| compound | case | theory | remark | adsorption energy for molecular (undissociated) adsorption, negative if favorable [eV] |
|---|---|---|---|---|
| amorphous HfO2 film surface with an areal OH density of 6.7/nm² | tris(cyclopentadienyl)lanthanum adsorbed on a full inhibitor layer of aniline (bound by aniline + OH* → C6H6N* + H2O; 4.2 per nm²), less one molecule per cell,, lateral cell area: 1.19 nm² | r2SCAN+rVV10 | not checked against measurements; one patch of a glass that a learned potential made | -1.16 |